CaPt2In (Cmc21, No. 36) by r²SCAN -> enthalpy of formation -0.79 eV per atom